glassy InGaZnO4, O atom (neighbours Ga at 1.89 Å (which has 4 O), Zn at 1.98 Å (4 O), Zn at 2.07 Å (4 O), In at 2.24 Å (5 O); 3.23 Å from the defect) at an O vacancy (charge +2; the missing O was bonded to 1 In, 1 Ga and 1 Zn; nearest metals Zn at 2.0 Å, Ga at 2.3 Å, In at 2.5 Å, Ga at 3.1 Å and Ga at 3.3 Å); r²SCAN with half a core hole (remark: such values missed their lab check; a learned potential made the glass); chemical shift of the O K absorption edge onset vs. the same atom with the defect absent: 0.25 eV; change in oxygen K-edge X-ray absorption centroid energy from that of the same atom without the defect: -0.04 eV